Calculated properties

Calculations on Mn replacing Hf (Mn_Hf) in monoclinic HfO2 in P21/c (spin magnetic moments of 4 and 3 μB in charge states +1 and 0, respectively) with HSE06 (remark: the spin is unsure; the host itself traps this carrier about as well) yield a (0/1+) thermodynamic transition level above the valence band edge of 0.54 eV and a (0/1+) thermodynamic transition level below the conduction band edge of 5.18 eV.